A surface Ta atom (bonded to 5 N; 0.7 Å below the surface's top heavy atom; one of 16 alike) of distorted, bare (100) slab of cubic TaN was studied in r2SCAN+rVV10 (remark: the thin slab distorts; the surface is metastable, as it has a lower form), where its shortest bond length Ta-N equals 2.12 Å and its longest bond length Ta-N equals 2.37 Å.